Computed values

Compound; Symmetry; Functional; Density [g/cm³]; Mean distance to the nearest neighbour [Å]; Lattice constant a [Å]; Lattice constant c [Å]; Mean distance from the Ge site to its 6 nearest neighbours [Å]
Sn2GeSiO6; R3; r2SCAN+rVV10; 5.169; 1.863; 4.812; 20.86; 1.875